Q: What does hybrid DFT (HSE06) give for SnGeSiO6 (space group P312)?
A: The theoretical smallest direct gap is 4.370 eV.

Q: What does hybrid DFT (HSE06) give for the (100) facet of Sr$_{4}$CaS$_{5}$ (space group I4/mmm) (8.4 Å thick film)?
A: The theoretical smallest direct gap is 3.090 eV.